Calculated properties

Ti$_{2}$SSe$_{3}$ (space group Pm) (-1.5% uniaxial strain along [100]) was studied in HSE06+D3(BJ), where its average volume per atom equals 19.5 Å³/atom.